compound & symmetry & case & functional & remark & surface energy [J/m2] \\
\hline
C54 TiGe2(001) surface & - & 6.5 Å film & LDA & doubtful: it includes the strain energy of another functional's geometry & 1.93 \\
Co1 Ge1 Ti1(10-10) surface & P6_3mc & 6.9 Å film & LDA & doubtful: it includes the strain energy of another functional's geometry & 2.86 \\
F6 Na1 Re1(001) surface & Fm-3m & 12.6 Å film & PBEsol & - & 0.09 \\
B4 Mo1 V2(100) surface & Immm & 7.5 Å film & PBEsol & - & 3.80 \\
Ta3 V1 W2(110) surface & P4/mmm & 6.8 Å film & PET-OMat-S (machine-learned potential) & - & 2.59 \\
Zr2CoGe2 & C2/m & (010) surface, 7.9 Å film & PBEsol & - & 2.28 \\
Bi1 Te1 U1(100) surface & P4/nmm & 4.3 Å film & PBEsol+SOC & - & 0.67 \\
Rh2 Ta1(010) surface & Cmmm & 6.0 Å film & r2SCAN & - & 2.85 \\